RhSi (P213), Si on Rh's site paired with one Rh vacancy / DFT-r2SCAN (remark: not checked against measurements) / complex binding energy for Rh vacancy and Si on Rh's site (> 0 is attractive): -0.07 eV
Fe on Mo's site beside a vacancy of S in free-standing monolayer 2H-MoS2 / rev-vdW-DF2 (remark: not checked against measurements) / complex binding energy for neutral defects (> 0 is attractive): 1.42 eV
H_ad–Ti_Mo complex, free-standing 2H-phase MoTe2 single layer / r²SCAN+rVV10 (remark: the same atoms are lower as another defect; not checked against measurements) / complex binding energy for neutral defects (> 0 is attractive): 1.08 eV
(Mo_Se–V_Se) pair, both in one Se plane, in free-standing trigonal-prismatic (2H) monolayer MoSe2 / DFT-HSE06 (remark: not checked against measurements) / complex binding energy for neutral defects (> 0 is attractive): 0.48 eV